Computed values

formula; case; method; remark; result
α-In₂Se₃-type Al₂SSe₂ QL, atomic order Se-Al-S-Al-Se (bottom first); uniform polarization reversal at fixed lattice; LDA; not checked against measurements; switching barrier 122.72 meV per 5-atom cell
α-In₂Se₃-type AlInSeTe₂ monolayer, atomic planes Te/Al/Se/In/Te from bottom to top; the polar form is the one with its fourfold metal below, uniform polarization reversal at fixed lattice; r2SCAN+rVV10; not checked against measurements; "switching barrier (from the polar form) 346.12 meV per 5-atom cell; switching barrier (back from the reversed form) 48.11 meV per 5-atom cell"
α-In₂Se₃-type In₂SSe₂ QL, atomic order S-In-Se-In-Se (bottom first); the polar form is the one with its fourfold metal below, uniform polarization reversal at fixed lattice; LDA; not checked against measurements; "switching barrier (from the polar form) 33.14 meV per 5-atom cell; switching barrier (back from the reversed form) 26.61 meV per 5-atom cell"
α-In₂Se₃-type In₂Se₂Te QL, atomic order Se-In-Te-In-Se (bottom first); uniform polarization reversal at fixed lattice; r2SCAN+rVV10; not checked against measurements; switching barrier 10.37 meV per 5-atom cell
α-In₂Se₃-type Ga₂S₂Se QL, atomic order S-Ga-Se-Ga-S (bottom first); uniform polarization reversal at fixed lattice; PBEsol; not checked against measurements; switching barrier 67.91 meV per 5-atom cell